Computed values

The point defect Ru_Ti in β-Bi2Ti4O11 was studied in r²SCAN, against HSE06's band edges, where its defect's donor level, below the conduction-band bottom equals 1.55 eV, its defect's acceptor level, above the valence-band top equals 2.42 eV and its defect's deepest level, from the nearer band edge equals 1.55 eV.
KRu2P2 [I4/mmm] was studied in r2SCAN, where its volume equals 20.2 Å³ per atom.
Fe2P2O7 [P-1] was studied in HSE06, where its largest atomic moment equals 3.39 μB, its magnetisation equals 0.00 T and its lead of parallel spins over the best other order equals -3 meV per magnetic atom.
RaSr7Al12O24Se2 [R3m] was studied in r2SCAN, where its formation energy equals -3.23 eV per atom.
The (110) surface of Al12Pb [I4/mmm] was studied in r2SCAN, where its work function equals 4.03 eV.
Within optB86b-vdW, 3R-Ta2CS2 is found to have a formation energy of -1.02 eV per atom.
ordered MoTe1.5Se0.5 [P3m1] was studied in rev-vdW-DF2, where its volume equals 24.1 Å³ per atom.
Cu2MgGeSe4 [I-42m] was studied in HSE06, where its calculated band gap equals 1.26 eV.
Pt4Ag5 [I4/mmm] was studied in r2SCAN, where its volume equals 16.3 Å³ per atom.
ErAgPb [P-62m] was studied in r2SCAN, where its density equals 11.13 g/cm³, its energy above competing phases equals 23 meV/atom and its states at Fermi level equals 0.13 per eV per atom.
Sr3SO6 [R-3] was studied in r2SCAN, where its density equals 5.07 g/cm³, its energy above competing phases equals 300 meV/atom and its cohesive energy equals 4.88 eV/atom.
Within r2SCAN, NaCuIn2Te4 [I-4] is found to have an electronic permittivity by r2SCAN of 8.72.